| compound | symmetry | method | NN Ga–Cl separation [Å] | NN K–Cl separation [Å] |
|---|---|---|---|---|
| K3GaCl6 | Cmc21 | r2SCAN+rVV10 | 2.17 | 2.95 |